B3LYP predicts that BeCd₇SnSi₇As₁₂P₄ [P1] has an E_form of -0.20 eV per atom.
r²SCAN gives C-type thulium sesquioxide an E_form of -4.01 eV per atom. Experiment gives Tm2O3 (Ia-3) a formation enthalpy of -451.8 kcal/mol (298 K, combustion calorimetry).